Computed values

According to DFT-r2SCAN, B on C's site near the interface of SiO2 on the polar faces of 4H-SiC (6.4 Å into the 4H-SiC from interface 1, the Si face, (0001), of 4H-SiC against SiO2) (remark: one site in one model; shallow levels aren't counted) has a stable charge state q at E$_{F}$ = E$_{V}$ (4H-SiC) of 0.00 e and an equilibrium charge state at E$_{F}$ = E$_{C}$ in 4H-SiC of -1 e.